Calculated properties

Q: What does HISS give for interstitial O near the a-Al2O3/a-InGaZn4O7 interface (0.3 Å into the amorphous Al2O3 from interface 2, bonded to 1 Al + 1 O at charge 0, bonded to 2 Al + 1 Ga at charge -2) (remark: one site in one model; a metastable level in HSE06; not converged with the cell's size; the same calculation in HSE06 missed its lab check)?
A: The E(0/-1) − E_V, with E_V of amorphous InGaZn4O7 is 2.51 eV and the E(-1/-2) − E_V, with E_V of amorphous InGaZn4O7 is 1.95 eV.

Task: estimate the HSE06 result for H-decorated O vacancy near the interface of amorphous HfO2 on amorphous InGaZn4O7 (distance from interface 1 into the amorphous InGaZn4O7: 2.7 Å) (remark: one site in one model; one charge is only metastable; the glass itself may hold the carrier; the passivant doesn't stay bonded at the defect; includes a wider rearrangement of the stack; this method missed its lab check).
Answer: E(+3/+1) − E_V, with E_V of amorphous InGaZn4O7 2.75 eV